Simulation summary

We ran r²SCAN+rVV10 on Hf3Nb2O10 [I4/mmm] (-1.2% biaxial strain in the (001) plane) and found that its calculated energy band gap is 0.00 eV.

We ran mBJ on AlGe2O6Ta [Fm-3m] and found that its calculated energy band gap is 2.90 eV.

When B2O7SrTi2 [R32] is calculated with r2SCAN meta-GGA, the calculated energy band gap is 0.40 eV.

We ran rev-vdW-DF2 on CaO4Sn3 [Cm] (under an applied pressure of 2 GPa) and found that its calculated energy band gap is 1.07 eV.